Crystal & Space group & Method & Formation energy [eV per atom] \\
\hline
LiAgGeO$_{2}$ & Cm, No. 8 & r2SCAN meta-GGA & -1.50 \\